First-principles data

| compound | case | method | remark | energy of the transition state relative to the neutral dangling bond alone and NH3 in the gas [eV] | energy of the final state relative to the neutral dangling bond alone and NH3 in the gas [eV] |
|---|---|---|---|---|---|
| Si dangling bond back-bonded to three O atoms near the SiO2/Si(110) interface | 4.3 Å into the amorphous SiO2 from interface 2, total charge 0, reaction: Si• + NH3 → Si-NH2 + H | r2SCAN+rVV10 | one path at one site in one model; the bonds that change differ from those named; not checked against measurements | -0.16 | -0.41 |